DFT results

crystal, system, theory, remark, core-level O 1s binding-energy shift (relative to its element's mean in the defect-free film) [eV]
"amorphous multicomponent oxide with In, Ga and Zn cations in a mole ratio of 5:1:6", "O atom (neighbours Zn at 1.95 Å (which has 4 O), Zn at 1.97 Å (4 O), Zn at 1.99 Å (4 O), Ga at 2.10 Å (4 O); 2.45 Å from the defect) at interstitial H (charge -1; as H on metal; nearest metals Ga at 1.6 Å, Ga at 2.4 Å, Zn at 2.4 Å, Zn at 2.9 Å and In at 3.2 Å)", r2SCAN ΔSCF, "not checked against measurements; a learned potential made the glass; usually not the lowest form at this charge; without the cell's charged background, about 0.2 eV higher per unit of positive charge", 0.10